Q: What does r2SCAN0 give for Mg<sub>2</sub>Pb<sub>3</sub>Se<sub>3</sub>Te<sub>2</sub> (space group Imm2, No. 44)?
A: The strong optical absorption onset E<sub>onset</sub> at 10 μm⁻¹ is 2.728 eV, the reflectance (589 nm) is 34.27 %, the refractive index at a wavelength of 589 nm is 3.824, the extinction coefficient at 589 nm is 0.000, the refractive index at a wavelength of 193 nm is 1.337 and the extinction coefficient at 193 nm is 1.947.

Q: What does HSE06 give for CdHfO<sub>5</sub>Ti (space group Cmc2<sub>1</sub>, No. 36)?
A: The strong optical absorption onset E<sub>onset</sub> at 10 μm⁻¹ is 4.926 eV, the reflectance (589 nm) is 11.82 %, the refractive index at a wavelength of 589 nm is 2.048, the extinction coefficient at 589 nm is 0.000, the refractive index at a wavelength of 193 nm is 2.124 and the extinction coefficient at 193 nm is 0.688.

Q: What does PBEsol give for ordered Si<sub>0.5</sub>Ge<sub>0.5</sub>O<sub>2</sub> (space group I-4, No. 82)?
A: The strong optical absorption onset E<sub>onset</sub> at 10 μm⁻¹ is 5.828 eV, the reflectance (589 nm) is 5.756 %, the refractive index at a wavelength of 589 nm is 1.631, the extinction coefficient at 589 nm is 0.000 and the refractive index at a wavelength of 193 nm is 2.060.

Q: What does PBEsol give for the point defect Se<sub>S</sub> in magnesium sulphate (space group I-4, No. 82) (on 1 of 4 sublattice sites)?
A: The strong optical absorption onset E<sub>onset</sub> at 10 μm⁻¹ is 6.053 eV, the reflectance (589 nm) is 4.195 %, the refractive index at a wavelength of 589 nm is 1.515, the extinction coefficient at 589 nm is 0.000, the refractive index at a wavelength of 193 nm is 1.405 and the extinction coefficient at 193 nm is 0.483.

Q: What does HSE06 give for ordered Sr<sub>0.5</sub>Ca<sub>0.5</sub>Mg<sub>2</sub>Al<sub>2</sub>N<sub>4</sub> (space group P1, No. 1)?
A: The strong optical absorption onset E<sub>onset</sub> at 10 μm⁻¹ is 4.647 eV, the reflectance (589 nm) is 13.18 %, the refractive index at a wavelength of 589 nm is 2.140, the extinction coefficient at 589 nm is 0.000, the refractive index at a wavelength of 193 nm is 2.487 and the extinction coefficient at 193 nm is 1.084.

Q: What does DD-r2SCANH give for Ba<sub>3</sub>O<sub>3</sub>S<sub>2</sub>Si (space group R3m, No. 160)?
A: The strong optical absorption onset E<sub>onset</sub> at 10 μm⁻¹ is 5.420 eV, the reflectance (589 nm) is 9.541 %, the refractive index at a wavelength of 589 nm is 1.894, the extinction coefficient at 589 nm is 0.000, the refractive index at a wavelength of 193 nm is 2.394 and the extinction coefficient at 193 nm is 0.419.

Task: estimate the PBEsol0 result for Be2Si2SbAs3 (space group C2).
Answer: strong optical absorption onset E<sub>onset</sub> at 10 μm⁻¹ 3.428 eV, reflectance (589 nm) 28.15 %, refractive index at a wavelength of 589 nm 3.260, extinction coefficient at 589 nm 0.005, refractive index at a wavelength of 193 nm 2.193 and extinction coefficient at 193 nm 3.173

Q: What does r²SCAN give for As<sub>4</sub>CoP<sub>4</sub>Rh<sub>3</sub> (space group P1, No. 1)?
A: The strong optical absorption onset E<sub>onset</sub> at 10 μm⁻¹ is 1.154 eV, the reflectance (589 nm) is 48.07 %, the refractive index at a wavelength of 589 nm is 4.969, the extinction coefficient at 589 nm is 1.626, the refractive index at a wavelength of 193 nm is 1.538 and the extinction coefficient at 193 nm is 2.429.

Task: estimate the evGW0@r2SCAN result for ordered In<sub>0.2</sub>Ga<sub>0.8</sub>Sb (space group Imm2, No. 44).
Answer: strong optical absorption onset E<sub>onset</sub> at 10 μm⁻¹ 2.037 eV, reflectance (589 nm) 41.40 %, refractive index at a wavelength of 193 nm 1.012 and extinction coefficient at 193 nm 2.650

Q: What does r²SCAN give for Al<sub>2</sub>GeMgN<sub>4</sub> (space group Amm2, No. 38)?
A: The strong optical absorption onset E<sub>onset</sub> at 10 μm⁻¹ is 4.439 eV, the reflectance (589 nm) is 14.61 %, the refractive index at a wavelength of 589 nm is 2.237, the extinction coefficient at 589 nm is 0.030, the refractive index at a wavelength of 193 nm is 2.825 and the extinction coefficient at 193 nm is 0.825.

Task: estimate the r²SCAN result for ordered AgBTe<sub>0.5</sub>Se<sub>1.5</sub> (space group P1, No. 1).
Answer: strong optical absorption onset E<sub>onset</sub> at 10 μm⁻¹ 2.583 eV, reflectance (589 nm) 30.72 %, refractive index at a wavelength of 589 nm 3.486, extinction coefficient at 589 nm 0.043, refractive index at a wavelength of 193 nm 1.931 and extinction coefficient at 193 nm 1.886

Task: estimate the HSE03 result for monoclinic gallium sesquisulfide (space group Cc, No. 9).
Answer: strong optical absorption onset E<sub>onset</sub> at 10 μm⁻¹ 4.028 eV, reflectance (589 nm) 18.19 %, refractive index at a wavelength of 589 nm 2.487, extinction coefficient at 589 nm 0.000, refractive index at a wavelength of 193 nm 2.744 and extinction coefficient at 193 nm 1.584

Q: What does PBE0-1/3 give for Ba3P2S8 (space group P-3m1)?
A: The strong optical absorption onset E<sub>onset</sub> at 10 μm⁻¹ is 5.654 eV, the reflectance (589 nm) is 12.85 %, the refractive index at a wavelength of 589 nm is 2.118, the extinction coefficient at 589 nm is 0.000, the refractive index at a wavelength of 193 nm is 2.848 and the extinction coefficient at 193 nm is 0.760.

Task: estimate the r²SCAN result for Zr4CuAu3In4 (space group P-43m).
Answer: strong optical absorption onset E<sub>onset</sub> at 10 μm⁻¹ 0.999 eV, reflectance (589 nm) 52.76 %, refractive index at a wavelength of 589 nm 4.650, extinction coefficient at 589 nm 2.729, refractive index at a wavelength of 193 nm 1.536 and extinction coefficient at 193 nm 2.314

Q: What does HSEsol give for ordered Hf<sub>0.5</sub>Zr<sub>0.5</sub>SiO<sub>4</sub> (space group I-4m2, No. 119)?
A: The strong optical absorption onset E<sub>onset</sub> at 10 μm⁻¹ is 7.001 eV, the reflectance (589 nm) is 9.191 %, the refractive index at a wavelength of 589 nm is 1.870, the extinction coefficient at 589 nm is 0.000, the refractive index at a wavelength of 193 nm is 2.234 and the extinction coefficient at 193 nm is 0.000.

Task: estimate the r2SCAN+rVV10 result for ordered Cs<sub>0.25</sub>K<sub>0.25</sub>Rb<sub>0.5</sub>CaAs (space group I4mm, No. 107).
Answer: strong optical absorption onset E<sub>onset</sub> at 10 μm⁻¹ 2.563 eV, reflectance (589 nm) 24.35 %, refractive index at a wavelength of 589 nm 2.948, extinction coefficient at 589 nm 0.031, refractive index at a wavelength of 193 nm 0.926 and extinction coefficient at 193 nm 1.089